Simulation summary

Calculations on Ni3AlZn2Ga in C2/m (-2.4% biaxial strain in the (010) plane) with r2SCAN yield a longest Zn–X distance (X = first-shell neighbor) of 2.456 Å and a perpendicular strain ε_⊥ along the (010) normal of 1.743 %. With r2SCAN, we obtain for MgZn₂ in No. 15 (+0.5% biaxial strain parallel to (001)) a longest Zn–X distance (X = first-shell neighbor) of 3.129 Å. With r2SCAN, we obtain for MgCd2Zn2O5 in P1 (-1% biaxial strain in the (001) plane) a longest Zn–X distance (X = first-shell neighbor) of 2.000 Å and a perpendicular strain ε_⊥ along the (001) normal of 1.704 %. With r2SCAN, we obtain for AuCuZn₂ in No. 59 a longest Zn–X distance (X = first-shell neighbor) of 2.797 Å. Calculations on C₁₂H₁₄N₄O₆Zn in No. 2 (at 2 GPa) with r2SCAN+D3(BJ) yield a longest Zn–X distance (X = first-shell neighbor) of 2.103 Å and a relative change in volume ΔV/V_0 of -9.587 %. With r2SCAN, we obtain for ordered HfPtZn₀.₇₅Cd₀.₂₅ in No. 2 (+1.2% biaxial strain parallel to (010)) a longest Zn–X distance (X = first-shell neighbor) of 3.310 Å and a perpendicular strain ε_⊥ along the (010) normal of -0.986 %. With HSE06, we obtain for ordered ZnSn₀.₅Ge₀.₅N₂ in No. 31 (+1.5% biaxial strain parallel to (010)) a longest Zn–X distance (X = first-shell neighbor) of 2.087 Å and a perpendicular strain ε_⊥ along the (010) normal of -1.040 %. Calculations on Cd₃Zn₃SeTe₅ in No. 10 (at 4.5 GPa) with r2SCAN yield a longest Zn–X distance (X = first-shell neighbor) of 2.972 Å and a relative change in volume ΔV/V_0 of -7.317 %. With HSE06, we obtain for ordered ZnSi₀.₂₅Ge₀.₇₅O₃ in No. 8 (+1% biaxial strain parallel to (010)) a longest Zn–X distance (X = first-shell neighbor) of 1.981 Å and a perpendicular strain ε_⊥ along the (010) normal of -0.164 %. Calculations on HgZn4S3Se2 in Imm2 (+1.2% biaxial strain in the (100) plane) with HSE06 yield a longest Zn–X distance (X = first-shell neighbor) of 2.474 Å and a perpendicular strain ε_⊥ along the (100) normal of -0.888 %. Calculations on Zn8AlGa in C2/m (-0.5% biaxial strain in the (001) plane) with r2SCAN yield a longest Zn–X distance (X = first-shell neighbor) of 2.839 Å and a perpendicular strain ε_⊥ along the (001) normal of 0.435 %. With HSE06, we obtain for ordered Mg₀.₂₅Zn₀.₇₅S₀.₂₅Te₀.₇₅ in No. 38 (uniaxially strained by -1% along [100]) a longest Zn–X distance (X = first-shell neighbor) of 2.703 Å and an avg. transverse strain ε_T of 0.283 %. Calculations on Cu3ZnAl2 in Imma with r2SCAN yield a longest Zn–X distance (X = first-shell neighbor) of 2.559 Å. With HSE06, we obtain for ordered Mg₀.₅Hg₀.₂₅Zn₀.₂₅S in No. 8 (+1.5% biaxial strain parallel to (010)) a longest Zn–X distance (X = first-shell neighbor) of 2.389 Å and a perpendicular strain ε_⊥ along the (010) normal of -1.271 %. With r2SCAN, we obtain for RhZn2Ga in P21/m (-0.5% biaxial strain in the (001) plane) a longest Zn–X distance (X = first-shell neighbor) of 2.850 Å and a perpendicular strain ε_⊥ along the (001) normal of 0.403 %. Calculations on Cu₂ZnGeTe₄ in No. 40 (uniaxially strained by +1.5% along [010]) with r2SCAN yield a longest Zn–X distance (X = first-shell neighbor) of 2.661 Å and an avg. transverse strain ε_T of -0.423 %.